[r2SCAN+rVV10] LaBiO2 (P-1): cell volume per atom = 20 Å³ per atom
[r2SCAN+rVV10] YCrNbO7 (P21/c): cell volume per atom = 14 Å³ per atom